DFT results

With HSE06, we obtain for Ba2PtTiO6 in Fm-3m a theoretical min. direct gap of 2.48 eV.
With r²SCAN, we obtain for La8LuSc5Al2O24 in P-1 a ΔH_f of -3.74 eV atom⁻¹.
Calculations on Sn2Na2Rb2Sb2BrCl (10-14) in R3m with r2SCAN+rVV10 (remark: may be polar) yield an E_surf of 0.41 J/m2.
Calculations on Lu3C2 in P-3m1 with r2SCAN+D4 yield a modulus of rigidity of 53 GPa and a Young's modulus of 128 GPa.
Calculations on CuLiO2 in C2/m (temperature: 300) with r2SCAN+U yield a r2SCAN+U Boltzmann-transport lattice thermal conductivity κ_l along the highest-κ direction at 300 K of 34.56 W/m-K, a directionally averaged isotopically pure lattice thermal conductivity κ_lat at 300 K from the Boltzmann transport equation with r²SCAN+U of 16.22 W/m-K, a 4-phonon to total scattering rate ratio τ_4ph⁻¹/τ_tot⁻¹ for heat-carrying modes (phonon BTE, r2SCAN+U, 300 K) of 15.8 %, a phonon mean free path at 50% cumulative lattice thermal conductivity at 300 K (BTE, r2SCAN+U) of 16.9 nm, a κ_ph,a (300 K, r2SCAN+U BTE) of 6.22 W/m-K and a r2SCAN+U phonon thermal conductivity in the b direction at 300 K from the Boltzmann transport equation of 34.56 W/m-K.
Calculations on Al2HgSi3As4 in C2 with r2SCAN+rVV10 yield a ΔH_f of -0.19 eV atom⁻¹.
Calculations on SnHfS3 in P2_1/c with r2SCAN+rVV10 yield a compression modulus of 45 GPa.
With r2SCAN+rVV10, we obtain for SnCu2BaTe2Se2 in P3_121 an average volume per atom of 29.0 Å^3/atom.
With r²SCAN, we obtain for ordered Ba0.5Ca0.5Pt2 in P6/mmm a ΔH_f of -0.85 eV atom⁻¹.
Calculations on W2BaO6 in C2/m with r2SCAN+U (remark: the magnetic order is undecided) yield a maximum atomic magnetic moment μ_max of 0.45 μ_B, a volume magnetization μ_0M of 0.17 T and a lowest energy among non-FM spin configurations, referenced to FM of 0.0 meV per magnetic atom.
With Boltzmann equation in r2SCAN+U, we obtain for NpCaO4 in Cmmm (temperature: 300) a lattice thermal conductivity anisotropy κ_max/κ_min at 300 K (r2SCAN+U) of 2.6, a mean relative phonon linewidth at 300 K (r2SCAN+U) of 2.7 % and a relative contribution of phonon coherences to the lattice thermal conductivity at 300 K (BTE, r2SCAN+U) of 3.00 %.
Calculations on Zr3Mn2Co6GeSb4 in R3m with r²SCAN yield a modulus of rigidity of 78 GPa and a Young's modulus of 197 GPa.
Calculations on Sn4Th in P4/mmm with r²SCAN yield an average volume per atom of 27.6 Å^3/atom.
With HSE06, we obtain for NbTaAg2O6 in R3 an average volume per atom of 12.2 Å^3/atom.
With r²SCAN, we obtain for Ti4O3N in Pm-3m a smallest principal value of ħω_p of 6.51 eV, a median-to-maximum ratio of the plasma frequencies along the three principal axes of 1, an α_sol (flat surface) of 17 %, a luminous transmittance in daylight (10 nm film) of 40 %, a −ε_1/ε_2 at 633 nm of 1.93 and an optical reflectivity at a wavelength of 633 nm of 82 %.
With r2SCAN0, we obtain for Ba2Hg(BO3)2 in Pbca a theoretical min. direct gap of 5.41 eV, a D_calc of 5.14 g/cm^3 and a ΔE vs. competing phases of 31 meV atom⁻¹.
With r²SCAN, we obtain for OsMo4Ta3Hf4 in Amm2 an average volume per atom of 18.4 Å^3/atom.
Calculations on CaTa2Si4O14 in Pmc21 with r²SCAN yield a modulus of rigidity of 55 GPa and a Young's modulus of 134 GPa.
Calculations on the (101) surface of GaGe6As in I-42m with r²SCAN yield an E_surf of 1.06 J/m2.
With PBEsol, with the gap widened to HSE06's, we obtain for rhombohedral GeTe (carriers: holes) an electronic part of the relative permittivity after widening the bandgap to that of HSE06 of 30.6 and a static dielectric constant with the band gap corrected to the HSE06 value of 62.7.
Calculations on C2H2B3N3 in R3m with r2SCAN+rVV10 yield a ΔH_f of -0.89 eV atom⁻¹.
With r2SCAN+U, we obtain for Fe5Mn3O12 in R-3 (gap: own, wavelength: 589, thickness: 500) a theoretical energy of the absorption threshold above the fundamental gap of 0.06 eV, a theoretical Kane parameter E_p for the transition across the lowest direct bandgap of 0.00 eV, a RI at 589 nm of 2.84 and a birefringence value (Δn) at λ = 589 nm of 0.245.
Calculations on Na6Fe3P4O16 in P-1 with r2SCAN+U yield an average volume per atom of 11.3 Å^3/atom.
Calculations on La2SrC6 in P2_1 with r²SCAN yield a modulus of rigidity of 38 GPa and a Young's modulus of 101 GPa.